{"formula": "Zr2V3Pt", "sg": "P63/mmc", "case": "neutral V vacancy, 36-atom cell", "xc": "hybrid DFT (HSE06)", "density of states within about 0.4 eV of the Fermi level [states/eV per atom]": 0.630}
{"formula": "Al2W3Zr3C4", "sg": "P3m1, no. 156", "case": "neutral W-on-Zr antisite defect (W(Zr)) (site 3 of 3), 48-atom cell", "xc": "hybrid DFT (HSE06)", "density of states within about 0.4 eV of the Fermi level [states/eV per atom]": 0.333}
{"formula": "Mn3CuAl4", "sg": "P4/mmm", "xc": "r2SCAN+rVV10", "density of states within about 0.4 eV of the Fermi level [states/eV per atom]": 0.427, "spin polarisation near the Fermi level [%]": -22.26, "largest spin moment on one atom [μB]": 2.986}
{"formula": "HfV6P4", "sg": "P-6m2", "case": "neutral P vacancy (9-fold site), 33-atom cell", "xc": "hybrid DFT (HSE06)", "density of states within about 0.4 eV of the Fermi level [states/eV per atom]": 0.479}